When W substituting for Fe in hcp Fe (P63/mmc) (4.17% W) is calculated with DFT-LDA (remark: doubtful), the DOS near E$_{F}$ (about ±0.4 eV) is 1.348 states/eV per atom.

We ran rev-vdW-DF2 on MoOSe (P2$_{1}$3) (remark: doubtful: the average over energy may be far from the value at the Fermi level itself, and can even change the other way) and found that its DOS near E$_{F}$ (about ±0.4 eV) is 0.862 states/eV per atom.

When NbW2MoSe8 (P-6m2) is calculated with GFN1-xTB (tight binding), the DOS near E$_{F}$ (about ±0.4 eV) is 0.297 states/eV per atom, the Voigt–Reuss–Hill shear modulus is 26.28 GPa, the aggregate Young's modulus Y (VRH) is 67.42 GPa, the elastic tensor component C$_{11}$ is 143.8 GPa, the elastic tensor component C$_{12}$ is 28.01 GPa and the elastic tensor component C$_{13}$ is 13.04 GPa.

We ran DFT-LDA on Hf$_{3}$S$_{3}$TeSe$_{2}$ (C2/m) and found that its DOS near E$_{F}$ (about ±0.4 eV) is 0.164 states/eV per atom.

When Hf3CoNiSi3 (Cmc21) is calculated with DFT (PBEsol), the DOS near E$_{F}$ (about ±0.4 eV) is 0.613 states/eV per atom and the mixing energy relative to Hf$_{3}$Co$_{2}$Si$_{3}$ and Hf$_{3}$Ni$_{2}$Si$_{3}$ in the Cmcm structure is 2.557 meV/atom.

When a neutral N interstitial in Au2Cu (P-3m1) (27-atom cell) is calculated with DFT (PBEsol) (remark: doubtful), the DOS near E$_{F}$ (about ±0.4 eV) is 0.364 states/eV per atom.

When a Pt-for-Ni substitution in NiCuAl (P3m1) (substituted fraction x = 1/9) is calculated with DFT (PBE), the DOS near E$_{F}$ (about ±0.4 eV) is 0.585 states/eV per atom.

When monoclinic Bi$_{2}$Pd is calculated with r2SCAN meta-GGA, the DOS near E$_{F}$ (about ±0.4 eV) is 0.392 states/eV per atom.

We ran vdW-DF2 on a neutral Si-site vacancy in CaMnSi (P4/nmm) (24 atoms/cell) and found that its DOS near E$_{F}$ (about ±0.4 eV) is 0.814 states/eV per atom, its spin polarization near the Fermi level is -19.80 %, its cell spin magnetic moment is 16.53 μ_B and its max. atomic spin moment m$_{s}$ is 2.623 μ_B.

When a neutral Si-site vacancy (14-fold site) in ordered Hf$_{0.5}$Ti$_{0.5}$Si$_{2}$ (F222) (36 atoms/cell) is calculated with DFT (PBEsol), the DOS near E$_{F}$ (about ±0.4 eV) is 0.414 states/eV per atom.

When a Bi-for-Sn substitution (6-fold site) in Pt$_{2}$Sn$_{3}$ (P6$_{3}$/mmc) (x_Bi = 5.56%) is calculated with DFT (PBEsol), the DOS near E$_{F}$ (about ±0.4 eV) is 0.329 states/eV per atom.

When cementite (Fe3C) (Pnma) is calculated with DFT (PBE), the DOS near E$_{F}$ (about ±0.4 eV) is 0.867 states/eV per atom, the spin polarization near the Fermi level is -16.17 % and the max. atomic spin moment m$_{s}$ is 1.856 μ_B.

We ran DFT (PBE) on a Cd-for-Zn substitution (next to 3 Au) in Mg$_{2}$AuAgZn$_{2}$ (P$\bar{6}$m2) (substituted fraction x = 1/12) and found that its DOS near E$_{F}$ (about ±0.4 eV) is 0.262 states/eV per atom.

We ran DFT (PBE) on neutral N in an interstitial position in TaC (tantalum(IV) carbide) (I4/mmm) (-2% biaxial strain in the (001) plane, 32-atom supercell) and found that its DOS near E$_{F}$ (about ±0.4 eV) is 0.290 states/eV per atom.

When ω-Zr (P6/mmm) is calculated with rev-vdW-DF2, the DOS near E$_{F}$ (about ±0.4 eV) is 1.076 states/eV per atom.

We ran BLYP on a Zn-for-Sn substitution in delta-AuSn (substituted fraction x = 1/16) and found that its DOS near E$_{F}$ (about ±0.4 eV) is 0.342 states/eV per atom.

When a F-for-O substitution (6-fold site) in NaTi$_{2}$O$_{3}$ (P$\bar{3}$m1) (x_F = 16.7%) is calculated with optB88-vdW, the DOS near E$_{F}$ (about ±0.4 eV) is 0.614 states/eV per atom.

When neutral C in an interstitial position in MgAl$_{3}$B$_{8}$ (Pmmm) (48 atoms/cell) is calculated with DFT (PBEsol), the DOS near E$_{F}$ (about ±0.4 eV) is 0.107 states/eV per atom.

We ran DFT (PBEsol) on a C-for-N substitution (next to 3 Hf and 3 Ti) in HfZrTiN$_{3}$ (P3m1) (substituted fraction x = 1/12) and found that its DOS near E$_{F}$ (about ±0.4 eV) is 0.323 states/eV per atom.

When AgAl (Pm) (under +1.5% of biaxial strain in the (001) plane) is calculated with PBEsol+D3(BJ) (remark: doubtful: the k-mesh, or the interpolation on it, may be too coarse), the DOS near E$_{F}$ (about ±0.4 eV) is 0.318 states/eV per atom.

We ran TPSS on MgAl$_{7}$ (R$\bar{3}$m) and found that its DOS near E$_{F}$ (about ±0.4 eV) is 0.367 states/eV per atom.

When La substituting for Ba in BaPtSi3 (I4mm) (1 in 5) is calculated with r2SCAN meta-GGA, the DOS near E$_{F}$ (about ±0.4 eV) is 0.305 states/eV per atom.

We ran DFT (PBE) on Be$_{4}$NiSi (F$\bar{4}$3m) (remark: doubtful) and found that its DOS near E$_{F}$ (about ±0.4 eV) is 0.248 states/eV per atom.

We ran r2SCAN+rVV10 on In$_{3}$AsSb$_{2}$ (P$\bar{3}$m1) and found that its DOS near E$_{F}$ (about ±0.4 eV) is 0.473 states/eV per atom.

When Si4GeC3 (P-43m) is calculated with DFT-LDA (remark: doubtful), the DOS near E$_{F}$ (about ±0.4 eV) is 0.098 states/eV per atom.

We ran rSCAN on LaSi$_{2}$ (lanthanum disilicide) (Fddd) and found that its DOS near E$_{F}$ (about ±0.4 eV) is 0.491 states/eV per atom.

When Ga$_{4}$N$_{2}$PAs (P3m1) is calculated with rSCAN, the DOS near E$_{F}$ (about ±0.4 eV) is 0.072 states/eV per atom.

When an In-for-Ge substitution (site 5 of 7) in Ge$_{7}$C (P3m1) (substituted fraction x = 1/28) is calculated with r2SCAN meta-GGA, the DOS near E$_{F}$ (about ±0.4 eV) is 0.138 states/eV per atom.

We ran DFT (PBE) on a Ga-for-Si substitution (10-fold site) in Zr$_{2}$TiNiSi$_{4}$ (Pm) (x_Ga = 6.25%) and found that its DOS near E$_{F}$ (about ±0.4 eV) is 0.527 states/eV per atom.

When a neutral Pb-site vacancy (site 2 of 2) in Ca$_{3}$La$_{3}$Pb$_{2}$ (R$\bar{3}$m) (32 atoms/cell) is calculated with DFT (PBE), the DOS near E$_{F}$ (about ±0.4 eV) is 0.989 states/eV per atom.

When Cu substituting for Pd in Pd (Fm-3m) (6.25% Cu) is calculated with WC (remark: doubtful), the DOS near E$_{F}$ (about ±0.4 eV) is 1.520 states/eV per atom.

We ran PW91 on a vanadium-for-Mo substitution (site 1 of 2) in TiNb$_{2}$Mo$_{2}$N$_{5}$ (P3m1) (x_V = 25%) and found that its DOS near E$_{F}$ (about ±0.4 eV) is 0.342 states/eV per atom.